Simulation summary

Calculations on BiNaO8SeW (I-4) with r2SCAN shifted to the HSE06 gap yield an onset of direct absorption at 1 per μm of 5.14 eV, a calculated onset above band gap of 0.03 eV, an onset of direct absorption at 10 per μm of 5.23 eV, a direct absorption at 589 nm of 0.00 per μm and an efficiency of an ideal solar cell 0.5 μm thick by direct absorption of 0.0 %.

Calculations on Sr3InGaSn2 (Imm2) with r2SCAN yield a unscreened plasma energy of free electrons of 2.42 eV, a least unscreened plasma energy over polarisations of 1.15 eV, a lowest plasmon of 11.23 eV, an interband onset of 0.40 eV, a sunlight absorbed by an opaque piece of 56 % and a daylight through a 10 nm film of 24 %.